DFT results

With HSE06, we obtain for a-Al0.57Y0.36Si0.07O1.535 (remark: a learned potential made the glass) a theoretical band gap including tail states of 5.34 eV.

With HSE06, we obtain for amorphous Si55Al27Y18 oxynitride with 20% N (remark: a learned potential made the glass) a theoretical band gap including tail states of 4.60 eV.

With HSE06, we obtain for a-SiYTiOxNy (Si:Y:Ti = 60:34:6, O:N = 72:28) (remark: a learned potential made the glass) a theoretical band gap including tail states of 3.67 eV.

Calculations on amorphous Si86Al9Mg5 oxide with r²SCAN (remark: a learned potential made the glass) yield a theoretical band gap including tail states of 4.75 eV.

With HSE06, we obtain for a-Si0.72Al0.2Y0.08O1.86 (remark: a learned potential made the glass) a theoretical band gap including tail states of 5.78 eV.

Calculations on amorphous Mg64Si36 oxynitride with 30% N with HSE06 (remark: a learned potential made the glass) yield a theoretical band gap including tail states of 3.73 eV.

Calculations on a-Mg0.41Al0.35Ta0.17Si0.07O1.5 with HSE06 (remark: a learned potential made the glass) yield a theoretical band gap including tail states of 5.32 eV.

Calculations on a-Si0.64La0.36O1.82 with HSE06 (remark: a learned potential made the glass) yield a theoretical band gap including tail states of 5.87 eV.